Simulation summary

## HfV2CN2 in I4mm
MACE-MPA-0 (machine-learned potential) results
remark: without LO-TO splitting
highest-frequency Γ mode without LO–TO splitting: 603 cm^-1

## Mg$_2$Pd$_3$Si in R$\bar{3}$m
SG4 results
density of electronic states g(E) within roughly 0.2 eV on either side of the Fermi level: 0.207 states/eV per atom

## L12 Pt$_3$Cd
PBEsol results
remark: without LO-TO splitting
highest-frequency Γ mode without LO–TO splitting: 193 cm^-1

## TiW in Amm2
HSE06 results
calculated E$_{gap}$: 0.00 eV

## Hf$_2$SnPtSe$_8$ in P2/m, [100] axis strained uniaxially by -1.2%
r2SCAN+D3(BJ) results
wavenumber of the lowest-lying optical phonon at the Brillouin zone centre (negative if imaginary): -59.43 cm^-1

## LaNi$_2$In in R$\bar{3}$m
MS-PBEl results
mean atomic volume: 20.0 Å³/atom

## SrCa$_4$CdSe$_6$ in C2/m, -1.2% isotropic strain within the (010) plane
PBEsol results
remark: without LO-TO splitting
highest-frequency Γ mode without LO–TO splitting: 236 cm^-1

## La$_2$SbTe in R$\bar{3}$m
LDA results
E$_f$: -1.47 eV atom⁻¹

## Cu$_4$Hg$_2$SiGeS$_8$ in Pm, [100] axis strained uniaxially by -1%
PBEsol results
remark: without LO-TO splitting
highest-frequency Γ mode without LO–TO splitting: 496 cm^-1

## Ba$_2$AgAs in R$\bar{3}$m
PET-OMat-S+D3(BJ) (machine-learned potential) results
E$_f$: -0.62 eV atom⁻¹

## CaLaPdAg in F$\bar{4}$3m
r2SCAN results
electrical resistivity at 300 K: 26.7 μΩ cm

## MgMoN2 in P63/mmc, -1% uniaxial strain along [0001]
r2SCAN results
calculated lowest direct band-gap energy E$_{dir}$: 1.746 eV

## Pb$_4$ZnSe$_2$Te$_3$ in R3m
r2SCAN results
E$_f$: -0.50 eV atom⁻¹

## MgLa in P4/nmm
HSE06 results
remark: doubtful: it includes the strain energy of another functional's geometry
E$_f$: -0.02 eV atom⁻¹
experiment: MgLa (Pm-3m): formation enthalpy -5.7 kcal/mol (298 K)

## W$_2$Mo$_2$S$_7$Se in P3m1
rVV10 results
calculated E$_{gap}$: 0.62 eV

## Ga$_3$P$_2$As in Pmn2$_1$, using the Al$_3$P$_2$As cell parameters
r2SCAN results
calculated lowest direct band-gap energy E$_{dir}$: 1.639 eV

## CaAg$_2$Se$_2$ in P$\bar{3}$m1
PBEsol results
C13: 42.49 GPa
C33: 89.56 GPa
C44: 25.60 GPa
Poisson's ratio (Hill): 0.324
polycrystalline longitudinal sound velocity: 3.876 km s⁻¹
transverse wave speed c$_T$ in a polycrystalline solid: 1.977 km s⁻¹

## RuNO$_2$F$_6$ in Cmmm, P = 4.5 GPa
rVV10 results
remark: doubtful: it relaxed to a cell whose proportions differ from the given one's by over 8%; without LO-TO splitting
highest-frequency Γ mode without LO–TO splitting: 2325 cm^-1

## SrCaAu$_2$Zn in Imm2
r2SCAN+rVV10 results
density of electronic states g(E) within roughly 0.2 eV on either side of the Fermi level: 0.425 states/eV per atom

## MgSSeTeZn2 in P1, triclinic
r2SCAN results
remark: doubtful
hole effective mass m$_h$* harmonically averaged over directions: 0.597 mₑ

## Rb$_2$VF$_4$ in I4/mmm
LC-ωPBE results
magnetic moment per atom: 0.00 μ_B/atom

## ZrNbAs in I4/mmm, +1.6% isotropic strain within the (001) plane
HSE06 results
calculated E$_{gap}$: 0.00 eV

## Fe$_2$P$_2$O$_7$ in C2/m
GAM results
E$_f$: -1.68 eV atom⁻¹

## Li$_2$CdSiSe$_4$ in I$\bar{4}$
PET-OMat-S+D3(BJ) (machine-learned potential) results
remark: without LO-TO splitting
highest-frequency Γ mode without LO–TO splitting: 413 cm^-1

## TaAu$_5$ in P$\bar{6}$2m
PBEsol results
electrical resistivity at 300 K: 14.2 μΩ cm

## Y3PdAl3Ge2 in P-62m
MACE-MPA-0 (machine-learned potential) results
G$_H$: 45.01 GPa
E$_{VRH}$: 114.0 GPa
C11: 115.4 GPa
C12: 54.91 GPa
C13: 57.78 GPa
C33: 170.9 GPa

## MgGe$_3$O$_4$ in I4mm
rVV10 results
Γ-point frequency of the computational cell's topmost phonon branch: 590.7 cm^-1

## BaB$_2$HfO$_6$ in R$\bar{3}$
PBEsol results
G$_H$: 40.43 GPa
E$_{VRH}$: 106.7 GPa
C11: 245.1 GPa
C12: 76.34 GPa
C13: 69.59 GPa

## Zr$_2$VC$_2$N in I4/mmm
r2SCAN results
direction-averaged resistivity scaling figure of merit (ρ$_{0λ}$): 14.30 10⁻¹⁶ Ω m²
product of resistivity and electron mean free path in the ab plane: 18.43 10⁻¹⁶ Ω m²
(ρλ)_c: 9.882 10⁻¹⁶ Ω m²

## ZnCd2HgS3Se in Pm
HSE06 results
E$_f$: -0.66 eV atom⁻¹

## Sc$_2$TeS in P6$_3$/mmc, -3.6% isotropic strain within the (0001) plane
PBEsol results
electrical resistivity at 300 K: 18.3 μΩ cm

## pyrite-type CdO$_2$, -3.6% biaxial strain parallel to (110), zero out-of-plane strain
PBEsol results
remark: without LO-TO splitting
highest-frequency Γ mode without LO–TO splitting: 904 cm^-1